Calculated properties

Ti at the Σ13 (320)[001] symmetric tilt grain boundary in fcc Cu (1.45 solute atoms per nm²) was studied in PBEsol (remark: the same calculation in r2SCAN missed its lab check), where its min. E_seg, E(most stable segregation site) − E(most stable site in bulk Cu) equals -0.57 eV.